First-principles data

compound & symmetry & theory & hole mass (harmonic mean over directions) [m_e] \\
\hline
BiSeCl & Pnma & r2SCAN & 1.521 \\